Simulation summary

1. hydroxylated monoclinic HfO2(-111), with 2.3 terminal OH and 2.3 bridging OH per nm², surface Hf atom (bonded to 7 O; 1.9 Å below the adsorbate-free surface's top heavy atom) beside reacted F2 (split into 2 × F (on Hf)), coverage 0.76 per nm²: HSE06 ΔSCF on r²SCAN+rVV10 geometries (remark: its lab check passed, but had no case like this; other products may be lower; less sure for a transition metal in a compound) Hf 4f7/2 BE shift from the substrate signal 0.29 eV